Calculated properties

Ca₃Mn₂Ir₂O₁₂ (space group P1), recoil-free γ-ray resonance absorption by iridium-193
functional: r²SCAN
average isomer shift relative to Ir metal: 0.03 mm/s

AgSbF6 (space group Ia-3), Ni on Sb's site
functional: r²SCAN with HSE06 band edges
remark: further charges may be stable
classical hole capture barrier from the configuration coordinate diagram (initial charge -2): 0.47 eV

Cr(110) on LiGaO2(100) (β-NaFeO2 structure)
functional: r²SCAN+rVV10 with HSE06 band edges
E_c − E_F at the interface: 1.11 eV

AuMo₆Te₆ (space group C2), recoil-free γ-ray resonance absorption by gold-197
functional: r²SCAN+rVV10
nuclear quadrupole splitting of Au: 1.10 mm/s
principal EFG component V_zz at the Au site: 9.08 ×10²¹ V/m²
η of the EFG at Au: 0.94

InSb₃S₆ (space group P2₁/m)
functional: r²SCAN+SOC
remark: The undoped crystal's own electrons and holes change the coefficient by 10 μV/K or more up to 10¹⁸ per cm³ at 900 K, and the second set's often at heavier doping and lower temperature too. Those values hang on the gap, and on giving electrons and holes the same relaxation time. r2SCAN usually makes a gap too narrow. HSE06 gives these bands a gap of 1.73 eV
Seebeck coefficient along the maximum-conductivity direction at zero doping and T = 600 K: -664 μV/K
600 K undoped thermopower along the axis of second-highest σ: 1004 μV/K
S (undoped, third-best conducting axis, 600 K): 329 μV/K
S (undoped, third-best conducting axis, 900 K): 177 μV/K

Ti₂FeCoSb₂ (space group P-4m2)
functional: r²SCAN+SOC
magnetocrystalline anisotropy energy per unit volume: 0.17 MJ/m³
magneto-crystalline anisotropy energy E_MCA: 0.11 meV per magnetic atom

Ba₃RhAu (space group P2₁/m), recoil-free γ-ray resonance absorption by gold-197
functional: r²SCAN
nuclear quadrupole splitting of Au: 0.71 mm/s
principal EFG component V_zz at the Au site: 5.86 ×10²¹ V/m²
η of the EFG at Au: 0.98

SrPtSi₂ (space group R-3m)
functional: r²SCAN
principal EFG component V_zz at the Pt site: 22.2 ×10²¹ V/m²
η of the EFG at Pt: 0.00

amorphous Sc0.8Si0.2O1.6 on GaN
functional: r²SCAN
remark: a learned potential made the glass
insulator mass density ρ: 3.435 g/cc
optical dielectric constant of the insulator: 3.733

BaMn₂Sb₂ (space group I4/mmm)
functional: r²SCAN+SOC
orbital magnetic moment of manganese with spins along c: 0.032 μ_B
m_L(Mn) with spins along the a direction: 0.025 μ_B

Fe₅Co (space group P-1)
functional: r²SCAN+SOC
μ_orb of Co (spins ∥ [1 0.20 −0.36]): 0.074 μ_B
μ_orb of Co (spins ∥ [1 −0.28 0.44]): 0.073 μ_B

BaTiO₃/KNbO₃ heterojunction, (001) orientation, at the in-plane lattice constant of SrTiO₃
functional: a dielectric-dependent hybrid+SOC
remark: the hole barrier from the first layer into the second missed its lab check
valence-band edge of BaTiO₃ above that of KNbO₃: 0.230 eV

CaPtGe (space group P2₁/c)
functional: r²SCAN
principal EFG component V_zz at the Pt site: 29.2 ×10²¹ V/m²
η of the EFG at Pt: 0.16

Cs2IrCl2F4 (space group I4/mmm)
functional: r²SCAN+rVV10
absolute value of the nuclear quadrupole coupling constant of iridium: 924 MHz
highest Ir NQR frequency: 462 MHz

CrFeRuGa (space group Imm2)
functional: r²SCAN
principal EFG component V_zz at the Cr site: -2.72 ×10²¹ V/m²
η of the EFG at Cr: 0.09
absolute value of the nuclear quadrupole coupling constant of chromium: 9.85 MHz
highest Cr NQR frequency: 4.93 MHz
principal EFG component V_zz at the Fe site: 3.97 ×10²¹ V/m²
η of the EFG at Fe: 0.05

La₂Ti₂O₅S₂ (space group I4/mmm)
functional: HSE06+SOC
thermopower S (undoped, T = 900 K): -126 μV/K

Fe₃Ni₁₂Si (space group P4/mmm)
functional: r²SCAN+SOC
orbital magnetic moment of silicon with spins along c: -0.002 μ_B
m_L(Si) with spins along the a direction: -0.002 μ_B

Fe₂Pt₄Cu₃ (space group C2/m)
functional: r²SCAN+SOC
orbital moment μ_L of Fe for b-axis magnetisation: 0.058 μ_B
μ_orb of Fe (spins ∥ [0.45 0 1]): 0.054 μ_B

Mo₃CrRh₄ (space group I4/mmm)
functional: r²SCAN
remark: With all its spins parallel, the crystal lies 46 meV per spin above this order in r2SCAN, which is far more than in the model. So its spins don't follow the model, and none of these values can be relied on
Neel temperature: 356 K
magnetic transition temperature (MFA): 480 K
θ_CW: 349 K
magnon bandwidth: 160 meV
maximum magnon velocity v_max: 28 km s⁻¹

amorphous Al0.9Mg0.1O1.45 on monolayer MoSe2
functional: r²SCAN
remark: a learned potential made the glass; this method failed its lab check
insulator mass density ρ: 3.007 g/cc
optical dielectric constant of the insulator: 2.719

LaFeZnAl2 (space group P4/mmm)
functional: r²SCAN+SOC
orbital magnetic moment of iron with spins along c: 0.051 μ_B
m_L(Fe) with spins along the a direction: 0.052 μ_B

TlMnBr₆ (space group C2/m)
functional: r²SCAN+U+rVV10 shifted to the HSE06 gap
589 nm absorption coefficient due to k-conserving transitions: 7.2 per μm

Ho/CdTe(001) Schottky junction
functional: r²SCAN with HSE06 band edges
remark: this method failed a lab check: a barrier's change between two contacts on one III–V crystal; this method failed a lab check: a barrier's change between two nitrides or other such compounds on Si or Ge; 4f levels left out
E_c − E_F at the interface: -0.19 eV
E_F − E_v at the interface: 1.43 eV

K₂Li₂PuSe₄ (space group C2/m)
functional: r²SCAN+rVV10
principal EFG component V_zz at the K site: -0.52 ×10²¹ V/m²
η of the EFG at K: 0.22
absolute value of the nuclear quadrupole coupling constant of potassium: 0.751 MHz
highest K NQR frequency: 0.378 MHz
principal EFG component V_zz at the Li site: -0.027 ×10²¹ V/m²
η of the EFG at Li: 0.44